Calculated properties

| compound | system | functional | remark | binding energy Eb of the bromine 3d5/2 level with respect to the vacuum level of the surface without adsorbates (calibrated to one measured line) [eV] |
|---|---|---|---|---|
| amorphous Si3N4 with 4.3 F and 4.3 NH per nm² | Br atom (no bond to the surface; accepting 2 H bonds from N) of reacted HBr (split into Br (with no bond to the surface) and H (on N)), coverage 0.86 per nm² | PBEsol ΔSCF on r2SCAN+rVV10 geometries | its lab check passed, but had no case like this; one small patch, and a learned potential made the glass; the surface is metastable, as it has a lower form; other products may be lower | 72.11 |